Ba2SrNa (P4mm) | r2SCAN+SOC | density of states N(E) averaged over approximately EF ± 0.2 eV: 1.257 states/eV per atom | average Fermi velocity: 2.221 10⁵ m/s
tetragonal YAg2Zn2 (I4/mmm, tetragonal) | PBEsol | density of states N(E) averaged over approximately EF ± 0.2 eV: 0.532 states/eV per atom
PdAg (Pmmn), on the lattice of AuAg | PBEsol | density of states N(E) averaged over approximately EF ± 0.2 eV: 0.643 states/eV per atom | average Fermi velocity: 3.564 10⁵ m/s
tetragonal ZrCuGa2 (P4/nmm, tetragonal) | optB88-vdW | density of states N(E) averaged over approximately EF ± 0.2 eV: 0.387 states/eV per atom
tetragonal VMo2 (I4/mmm, tetragonal) | r2SCAN | density of states N(E) averaged over approximately EF ± 0.2 eV: 0.492 states/eV per atom | average Fermi velocity: 6.933 10⁵ m/s
Ta6WPt (I4/mmm) | r2SCAN | density of states N(E) averaged over approximately EF ± 0.2 eV: 0.553 states/eV per atom
cubic LaYPtPd (F-43m, cubic) | vdW-DF-C09 | density of states N(E) averaged over approximately EF ± 0.2 eV: 0.709 states/eV per atom | average Fermi velocity: 5.659 10⁵ m/s
Mg4InSn (P4/mmm) | PBEsol | density of states N(E) averaged over approximately EF ± 0.2 eV: 0.312 states/eV per atom | modulus of rigidity (Hill average): 21.81 GPa | Young's modulus E in the Hill approximation: 55.60 GPa | elastic tensor component C11: 66.73 GPa | elastic tensor component C12: 24.06 GPa | elastic tensor component C13: 31.40 GPa
trigonal ordered Sn0.125Si0.875 (P3m1, trigonal), biaxially strained by +1.2% in the (0001) plane | revTPSS | density of states N(E) averaged over approximately EF ± 0.2 eV: 0.084 states/eV per atom
tetragonal MnPb2 (I4/mcm, tetragonal), +3% shear, axes [110] and [001] | MS1 | density of states N(E) averaged over approximately EF ± 0.2 eV: 0.547 states/eV per atom | largest on-site spin moment: 4.025 μ_B
orthorhombic AgPdO2 (Pmmm, orthorhombic) | WC | density of states N(E) averaged over approximately EF ± 0.2 eV: 0.426 states/eV per atom | average Fermi velocity: 3.289 10⁵ m/s
ZrTiSn (P4/nmm) | HISS | density of states N(E) averaged over approximately EF ± 0.2 eV: 0.654 states/eV per atom
orthorhombic MgTiAu4 (Cmmm, orthorhombic) | rMS-RPBEl | density of states N(E) averaged over approximately EF ± 0.2 eV: 0.346 states/eV per atom
orthorhombic Ru2PtNi (Cmmm, orthorhombic), biaxially strained by +0.8% in the (100) plane | HSE06 | density of states N(E) averaged over approximately EF ± 0.2 eV: 0.898 states/eV per atom | average Fermi velocity: 5.467 10⁵ m/s | energy difference ΔE with respect to the unstrained lattice: 2.667 meV per atom | half-trace of the in-plane stress tensor (compression negative): 3.695 GPa
HfTe2 (R-3m) | HSE06+D3(BJ) | density of states N(E) averaged over approximately EF ± 0.2 eV: 0.164 states/eV per atom
monoclinic ordered ZnGa0.5Al0.5 (C2/m, monoclinic), at 16 gigapascals | r2SCAN | density of states N(E) averaged over approximately EF ± 0.2 eV: 0.262 states/eV per atom | average Fermi velocity: 14.47 10⁵ m/s
SrPt3Ga2 (P6/mmm) | optB86b-vdW | density of states N(E) averaged over approximately EF ± 0.2 eV: 0.260 states/eV per atom
phi-AgIn2 (I4/mcm), at 2 GPa | HISS | density of states N(E) averaged over approximately EF ± 0.2 eV: 0.293 states/eV per atom
orthorhombic HfZrCSi (Pmn2_1, orthorhombic) | v2-sregTM | density of states N(E) averaged over approximately EF ± 0.2 eV: 0.473 states/eV per atom
trigonal CaLaIr (P3m1, trigonal) | LDA+SOC | density of states N(E) averaged over approximately EF ± 0.2 eV: 0.455 states/eV per atom | average Fermi velocity: 3.094 10⁵ m/s
tetragonal TiW3 (P4/nmm, tetragonal) | r2SCAN | density of states N(E) averaged over approximately EF ± 0.2 eV: 0.919 states/eV per atom
orthorhombic Ti2TaMoSi4 (Pmm2, orthorhombic) | HSE06 | density of states N(E) averaged over approximately EF ± 0.2 eV: 0.365 states/eV per atom
trigonal Cu2NiO2 (P-3m1, trigonal) | EV93 | density of states N(E) averaged over approximately EF ± 0.2 eV: 0.485 states/eV per atom | electron spin polarization in an energy window around EF: 63.85 % | largest on-site spin moment: 1.145 μ_B
tetragonal Rh2InSn (P4/mmm, tetragonal) | LAK | density of states N(E) averaged over approximately EF ± 0.2 eV: 0.499 states/eV per atom
hexagonal YNiRh (P-6m2, hexagonal), lattice fixed to that of YNiCu | LDA | density of states N(E) averaged over approximately EF ± 0.2 eV: 0.237 states/eV per atom | average Fermi velocity: 2.621 10⁵ m/s | largest on-site spin moment: 0.000 μ_B
hexagonal Ru5Al (P-62m, hexagonal), lattice fixed to that of Cu5Al | HSE12s | density of states N(E) averaged over approximately EF ± 0.2 eV: 0.838 states/eV per atom
Sc3NiAu2 (P4/mmm) | MGGAC | density of states N(E) averaged over approximately EF ± 0.2 eV: 0.677 states/eV per atom
cubic HfCo2In (Fm-3m, cubic) | r2SCAN+rVV10 | density of states N(E) averaged over approximately EF ± 0.2 eV: 0.439 states/eV per atom | average Fermi velocity: 4.020 10⁵ m/s | electron spin polarization in an energy window around EF: 24.95 % | largest on-site spin moment: 0.867 μ_B
CdRh2 (Fd-3m) | WC | density of states N(E) averaged over approximately EF ± 0.2 eV: 1.248 states/eV per atom
trigonal ZrWS2Te2 (P3m1, trigonal) | rev-vdW-DF2 | density of states N(E) averaged over approximately EF ± 0.2 eV: 0.474 states/eV per atom
hexagonal ordered Sn0.5Ge0.5 (P-6m2, hexagonal), -1% strain applied along the [0001] axis | r2SCAN | density of states N(E) averaged over approximately EF ± 0.2 eV: 0.029 states/eV per atom | energy difference ΔE with respect to the unstrained lattice: 1.197 meV per atom | applied uniaxial stress (σ > 0 for tension): -1.206 GPa
Ca2AgAu4Sb3 (P-4m2) | r2SCAN+SOC | density of states N(E) averaged over approximately EF ± 0.2 eV: 0.293 states/eV per atom